Task: estimate the SG4 result for LuIn3C3 [P6_3/mmc, #194].
Answer: calculated smallest direct gap 0.280 eV

Q: What does N12 give for BaLuCuS2Te [Cmcm, #63]?
A: The calculated smallest direct gap is 0.746 eV.

Task: estimate the vdW-DF2 result for Ca3GeO5 [P-43m].
Answer: calculated smallest direct gap 2.354 eV

Task: estimate the HSE06 result for MgCdZn5O7 [R3m].
Answer: calculated smallest direct gap 1.951 eV

Q: What does B1WC give for ordered Ac2Si0.5Ge0.5I2 [P2/m, #10] (biaxially strained by +1.2% in the (001) plane)?
A: The calculated smallest direct gap is 1.049 eV.

Task: estimate the HSE06 result for Sc4P2SbAsO16 [Immm] (+1.2% uniaxial strain along [010]).
Answer: calculated smallest direct gap 2.785 eV and median energy of the optical transitions 10.68 eV

Q: What does HSE06 give for ordered Ba0.8Ca0.2Te [R-3m, #166] (ε_biax = +3% in the (0001) plane, all other strains zero)?
A: The calculated smallest direct gap is 2.859 eV, the energy relative to the unstrained cell is 15.65 meV/atom and the mean in-plane stress, positive in tension is 1.915 GPa.

Task: estimate the HSE06 result for ordered Zn0.5Hg0.5Se0.25Te0.75 [P3m1, #156].
Answer: calculated smallest direct gap 0.391 eV

Q: What does HSE06@PBE give for wolframite InTaO4 [P2/c, #13] (-3% strain applied along the [100] axis)?
A: The calculated smallest direct gap is 5.660 eV.

Task: estimate the HSE06@PBE result for MgIn2S4 [P6_3mc, #186] (-1% strain applied along the [1-100] axis).
Answer: calculated smallest direct gap 1.567 eV

Q: What does HSE06 give for Ba4Sr3MgSn4 [Pm, #6]?
A: The calculated smallest direct gap is 0.502 eV.

Task: estimate the HSE06 result for CuHSe [Ama2].
Answer: calculated smallest direct gap 1.633 eV and median energy of the optical transitions 5.493 eV